DFT results

Calculations on Eu3B2S6 (C2/c, No. 15) with r²SCAN yield a mean atoms-in-molecules (AIM) charge on Eu of 1.52 e, a mean atoms-in-molecules (AIM) charge on B of 1.71 e and a mean atoms-in-molecules (AIM) charge on S of -1.33 e.